Computed values

When an interstitial He atom in NaRhPtSi [Cmcm] is calculated with DFT (r2SCAN), the E_bind (single He interstitial) is -1.15 eV, the relaxation volume of one He interstitial is -5.0 Å^3 and the ΔM_tot of the cell on adding one He atom is 0.00 μB.

When interstitial He in HfNb3S6 [P6322] is calculated with DFT (r2SCAN), the E_bind (single He interstitial) is -0.65 eV, the relaxation volume of one He interstitial is 5.0 Å^3 and the ΔM_tot of the cell on adding one He atom is 0.12 μB.

When an interstitial He atom in BaZr4N6 [P2/c] is calculated with revTPSS (remark: in a cell of 22 atoms), the E_bind (single He interstitial) is -0.15 eV and the relaxation volume of one He interstitial is 0.9 Å^3.

When an interstitial He atom in LaRu2P2 [I4/mmm] is calculated with DFT (r2SCAN) (remark: in a cell of 15 atoms), the E_bind (single He interstitial) is -1.69 eV and the relaxation volume of one He interstitial is 9.6 Å^3.

We ran DFT (r2SCAN) on interstitial He in Sc2NbAlC2 [P63/mmc] and found that its E_bind (single He interstitial) is -1.14 eV, its relaxation volume of one He interstitial is 5.3 Å^3 and its ΔM_tot of the cell on adding one He atom is 0.00 μB.

We ran DFT (r2SCAN) on an interstitial He atom in ScNi6Si4 [P-6m2] and found that its E_bind (single He interstitial) is -3.22 eV, its relaxation volume of one He interstitial is 6.8 Å^3 and its ΔM_tot of the cell on adding one He atom is 0.00 μB.

We ran DFT (r2SCAN) on interstitial He in Al8CO4N4 [P3] and found that its E_bind (single He interstitial) is -0.58 eV, its relaxation volume of one He interstitial is 2.6 Å^3 and its ΔM_tot of the cell on adding one He atom is 0.00 μB.

We ran DFT (r2SCAN) on an interstitial He atom in Ba4Sc2Zr2O11 [P4/mmm] and found that its E_bind (single He interstitial) is -0.40 eV, its relaxation volume of one He interstitial is 2.4 Å^3 and its ΔM_tot of the cell on adding one He atom is 0.00 μB.